Calculated properties

Compound  Method  Remark  Result
Ge-substituted Rh(111) (one host atom replaced in the top layer)  rev-vdW-DF2  this method missed its lab check on pure metals  E<sub>sub</sub> (Ge replacing Rh, solid Ge and Rh as references) -1.62 eV; energy of segregation from the corresponding site 4.3 Å deep to this site (negative if favorable) -1.08 eV
single Cu dopant replacing a host atom 2.3 Å under the Pt(111) surface  RPBE on rescaled rev-vdW-DF2 geometries  the same calculation in rev-vdW-DF2 missed its lab check on pure metals  E<sub>sub</sub> (Cu replacing Pt, solid Cu and Pt as references) -0.60 eV; energy of segregation from the corresponding site 4.6 Å deep to this site (negative if favorable) -0.07 eV